First-principles data

BH₃* → BH₂* + H* on Mo(110) already carrying 1.7 × 10¹⁴ (CH₃)₃CN/cm², slab area 1.75 × 10⁻¹⁴ cm² per cell by r2SCAN+rVV10//rev-vdW-DF2 (remark: the same calculation in rev-vdW-DF2 missed its lab check on clean surfaces' barriers; the clean surface's cell may differ in width) → change in transition-state energy from the clean surface, with both energies relative to the gas -0.12 eV
reaction RhCp(CO)2* → Rh(CO)2* + (Cp)* on Rh(111) precovered with 12.7 H per nm², slab area 1.57 × 10⁻¹⁴ cm² per cell by optB88-vdW//rev-vdW-DF2 (remark: the same calculation in rev-vdW-DF2 missed its lab check on clean surfaces' barriers; DFT didn't follow the whole path; the clean surface's value is doubtful; it binds differently on the clean surface) → change in transition-state energy from the clean surface, with both energies relative to the gas 0.78 eV